- RbLuSe2 [R-3m]: r2SCAN+rVV10 bandgap pressure coefficient α_P -63.9 meV/GPa, theoretical volume deformation potential of the band gap a_V 2.78 eV, K 43.6 GPa
- MgMo3S4 [P-1, no. 2]: r²SCAN bandgap pressure coefficient α_P -11.5 meV/GPa, theoretical volume deformation potential of the band gap a_V 1.05 eV, theoretical rate of change of the minimum vertical gap with the natural logarithm of volume 0.26 eV, K 91.5 GPa
- marcasite iron ditelluride: r²SCAN bandgap pressure coefficient α_P -5.5 meV/GPa, theoretical volume deformation potential of the band gap a_V 0.54 eV, theoretical rate of change of the minimum vertical gap with the natural logarithm of volume 0.27 eV, K 97.2 GPa
- Y2NiB4O10 [P21/c, no. 14]: r2SCAN+U bandgap pressure coefficient α_P 10.3 meV/GPa, theoretical volume deformation potential of the band gap a_V -2.13 eV, theoretical rate of change of the minimum vertical gap with the natural logarithm of volume -2.12 eV, logarithmic volume derivative of the magnetic moment -0.02, K 208 GPa